Calculated properties

compound & space group & system & method & result \\
\hline
tetragonal Ti$_2$Ni intermetallic & I4/mmm & +2.4% equibiaxial strain in (001), other strain components zero & r2SCAN & mean density of states in a window of roughly ±0.2 eV centred on E$_F$ 0.733 states/eV per atom; average v$_F$ 3.615 10⁵ m/s; strain energy per atom 17.10 meV/atom; average in-plane stress (σ$_{xx}$ + σ$_{yy}$)/2 (tensile > 0) 7.502 GPa \\
monoclinic radium nitride RaN$_2$ & C2/c & - & r²SCAN-L & mean density of states in a window of roughly ±0.2 eV centred on E$_F$ 0.582 states/eV per atom \\
orthorhombic titanium selenide TiSe$_3$ & Cmcm & - & MVS & mean density of states in a window of roughly ±0.2 eV centred on E$_F$ 0.077 states/eV per atom \\
cubic PtAg$_3$ intermetallic & Pm$\bar{3}$m & under uniaxial strain of +3% in the [111] direction, other dimensions fixed & PBEsol & mean density of states in a window of roughly ±0.2 eV centred on E$_F$ 0.317 states/eV per atom; average v$_F$ 8.710 10⁵ m/s; strain energy per atom 9.483 meV/atom; uniaxial normal stress (compression negative) 6.222 GPa \\
PdGe & P4/nmm & - & HSE06 & mean density of states in a window of roughly ±0.2 eV centred on E$_F$ 0.191 states/eV per atom; average v$_F$ 9.265 10⁵ m/s \\
trigonal yttrium copper arsenide YCu$_3$As$_2$ & P$\bar{3}$m1 & fixed YCu$_3$P$_2$ cell & WC & mean density of states in a window of roughly ±0.2 eV centred on E$_F$ 0.091 states/eV per atom \\
tetragonal hafnium germanide Hf$_2$Ge & I4/mcm & -1% (001) biaxial strain & r²SCAN+SOC & mean density of states in a window of roughly ±0.2 eV centred on E$_F$ 0.354 states/eV per atom; strain energy per atom 3.847 meV/atom; average in-plane stress (σ$_{xx}$ + σ$_{yy}$)/2 (tensile > 0) -3.235 GPa \\
orthorhombic TiTaWMo intermetallic & Cmm2 & - & PBEsol & mean density of states in a window of roughly ±0.2 eV centred on E$_F$ 1.090 states/eV per atom; average v$_F$ 3.814 10⁵ m/s; modulus of rigidity (Hill average) 69.08 GPa; E$_{Hill}$ 187.8 GPa; free-carrier plasma energy averaged over all directions 6.496 eV; ⟨ρλ⟩ (orientational average) 6.509 10⁻¹⁶ Ω m² \\
hexagonal nickel silicide Ni$_2$Si & P$\bar{6}$2m & - & r2SCAN & mean density of states in a window of roughly ±0.2 eV centred on E$_F$ 0.369 states/eV per atom \\
TaPt8 & I4/mmm & +1.6% uniaxial strain along [100] & LDA & mean density of states in a window of roughly ±0.2 eV centred on E$_F$ 0.869 states/eV per atom \\
tetragonal barium iridium silicide BaIr$_2$Si$_2$ & I4/mmm & - & WC & mean density of states in a window of roughly ±0.2 eV centred on E$_F$ 0.257 states/eV per atom \\
Ta2Se & P4/nmm & -2.4% uniaxial strain along [110], other dimensions held & r²SCAN+rVV10 & mean density of states in a window of roughly ±0.2 eV centred on E$_F$ 0.601 states/eV per atom \\
cubic ordered Mn$_3$In$_{0.5}$Ga$_{0.5}$C & Fm$\bar{3}$m & uniaxial strain ∥ [001]: -1% & PBEsol & mean density of states in a window of roughly ±0.2 eV centred on E$_F$ 0.766 states/eV per atom; spin polarisation in the vicinity of the Fermi level -38.87 %; maximum local spin moment 1.275 μ_B; strain energy per atom 1.388 meV/atom; uniaxial normal stress (compression negative) -4.221 GPa \\
tetragonal IrCuZnAl intermetallic & I$\bar{4}$m2 & fixed IrCuZnGa cell & r²SCAN+SOC & mean density of states in a window of roughly ±0.2 eV centred on E$_F$ 0.296 states/eV per atom; average v$_F$ 7.202 10⁵ m/s \\
tetragonal Cd$_2$PtAg intermetallic & P4/mmm & - & r2SCAN & mean density of states in a window of roughly ±0.2 eV centred on E$_F$ 0.280 states/eV per atom; free-carrier plasma energy averaged over all directions 7.068 eV; free-carrier plasma energy in the ab plane 6.564 eV; Drude plasma frequency for light polarized along c 7.980 eV; ⟨ρλ⟩ (orientational average) 11.70 10⁻¹⁶ Ω m²; ρλ figure of merit for basal-plane transport 13.05 10⁻¹⁶ Ω m² \\
SnSe & Fmm2 & at 4 GPa & HSE06 & mean density of states in a window of roughly ±0.2 eV centred on E$_F$ 0.083 states/eV per atom \\